{"formula": "YFeAl4", "sg": "Pmma", "xc": "DFT-r2SCAN", "bulk modulus B [GPa]": 93}
{"formula": "Sc3InS6", "sg": "Fdd2, No. 43", "xc": "r2SCAN+rVV10", "bulk modulus B [GPa]": 61}
{"formula": "Sc6As5Se", "sg": "C2/m, No. 12", "xc": "DFT-r2SCAN", "bulk modulus B [GPa]": 92}
{"formula": "kotulskite (palladium monotelluride)", "xc": "DFT-r2SCAN", "bulk modulus B [GPa]": 105}
{"formula": "NbAu2", "sg": "P6/mmm, No. 191", "xc": "DFT-r2SCAN", "bulk modulus B [GPa]": 197}
{"formula": "Zn15Hf16TiO48", "sg": "P1", "xc": "DFT-r2SCAN", "bulk modulus B [GPa]": 198}
{"formula": "suzukiite (BaVSi2O7)", "xc": "r2SCAN+U", "bulk modulus B [GPa]": 101}
{"formula": "PbO", "sg": "Pmn21", "xc": "r2SCAN+rVV10", "bulk modulus B [GPa]": 27, "measured": "PbO (massicot (β-PbO), Pbcm): bulk modulus = 23 GPa (298 K, isothermal)"}